1. rhombohedral sodium lead tin chloride Na2PbSnCl6 (R3): DFT (r2SCAN) static k value 17.1
2. orthorhombic ordered W0.5Mo0.5 (Cmmm): DFT (PBEsol) (remark: without LO-TO splitting) highest Γ-point phonon frequency 252 cm⁻¹
3. triclinic cadmium thallium fluoride CdTlF6 (P-1): r²SCAN+D3(BJ)+SOC computed electronic band gap 0.00 eV
4. CsLiZrF6 (P312): r²SCAN+D3(BJ)-ATM (remark: without LO-TO splitting) highest Γ-point phonon frequency 578 cm⁻¹
5. LiTaN2 (R-3m): DFT (PBEsol) effective mass of electrons 0.50 mₑ
6. trigonal barium zinc fluoride Ba2ZnF6 (P-3m1), ε_[0001] = +1.5%, uniaxial: DFT (r2SCAN) ⟨ε∞⟩ 2.568, direction-averaged n(0) 1.603, linear birefringence (e-ray index minus o-ray index) -0.003
7. gallium antimonide GaSb, (111) in-plane biaxial strain of +1.2%: DFT (r2SCAN) computed Eg^dir 0.194 eV [expt.: unstrained GaSb (F-43m): band gap = 0.67 eV (298 K)]
8. Cd4STe3 (I-42m): Stillinger-Weber (force field) bulk modulus K 47 GPa
9. tetragonal intermetallic Cd3IrAu2 (P4/mmm): hybrid DFT (HSE06) density of states N(E) averaged over approximately EF ± 0.2 eV 0.285 states/eV per atom
10. orthorhombic zinc tin oxide ZnSn3O4 (Pmm2): r²SCAN+rVV10 density 5.957 g/cm^3, avg. NN distance rNN 2.097 angstrom, cell parameter a 3.774 angstrom, b 7.614 angstrom, lattice parameter c 4.711 angstrom, average distance from the Zn site to its 4 nearest neighbors 1.999 angstrom
11. NbVO5 (Ama2), +3.6% biaxial strain in the (001) plane, other dimensions held: DD-PBE0 computed Eg^dir 4.499 eV
12. orthorhombic intermetallic LaNiAl2 (Cmcm): DFT (r2SCAN) average volume per atom 19.8 Å³/atom
13. monoclinic AlBN2 (Cm), (100) in-plane biaxial strain of +0.5%: hybrid DFT (HSE06) computed Eg^dir 4.751 eV
14. Zn5S4Te (R3m), at 3 GPa: hybrid DFT (HSE06) computed electronic band gap 1.23 eV
15. trigonal Zn2Hg4Se5Te (P3m1), (10-10) in-plane biaxial strain of +2%: Stillinger-Weber (force field) average volume per atom 27.5 Å³/atom
16. orthorhombic In3Ga2P4As (Imm2), under biaxial strain of -1.5% in the (001) plane, other dimensions fixed: DFT (r2SCAN) strain energy per atom 5.600 meV per atom, mean in-plane stress σ∥ (positive = tensile) -2.581 GPa